{"compound": "H-transfer step from adsorbed CHCHCHCO to the Ru(0001) surface, CHCHCHCO* → CCHCHCO* + H*", "method": "r2SCAN+rVV10//rev-vdW-DF2", "remark": "the same calculation in rev-vdW-DF2 missed its lab check", "Ea from the adsorbed reactant [eV]": 0.26}
{"compound": "O-transfer step from adsorbed MoO2F2 to the Mo(110) surface, MoO2F2* → MoOF2* + O*", "method": "rev-vdW-DF2", "remark": "this method missed its lab check; it probably has a faster way to split", "Ea from the adsorbed reactant [eV]": 0.22, "apparent activation energy relative to the gas-phase reactant [eV]": -3.84}
{"compound": "reaction cyclo[C(CH3)(O)CHCHCHCH]* → (MeCp)* + O* on Rh(111)", "method": "optB88-vdW//rev-vdW-DF2", "remark": "the same calculation in rev-vdW-DF2 missed its lab check", "Ea from the adsorbed reactant [eV]": 0.44}
{"compound": "AlH* → Al* + H* on Al-terminated Al3Ta(110)", "method": "r2SCAN+rVV10//rev-vdW-DF2", "remark": "the same calculation in rev-vdW-DF2 missed its lab check", "Ea from the adsorbed reactant [eV]": 0.06}
{"compound": "reaction CO* → C* + O* on Si-terminated tetragonal MoSi2(112)", "method": "optB88-vdW//rev-vdW-DF2", "remark": "the same calculation in rev-vdW-DF2 missed its lab check; the surface itself rearranges", "Ea from the adsorbed reactant [eV]": 0.74, "apparent activation energy relative to the gas-phase reactant [eV]": 0.01}